Simulation summary

We ran r2SCAN on PbCuHf (Pnma, orthorhombic) (+1% biaxial strain in the (100) plane) and found that its longest distance from Hf to its first shell of neighbours is 3.408 Å and its strain normal to the (100) plane is -0.854 %.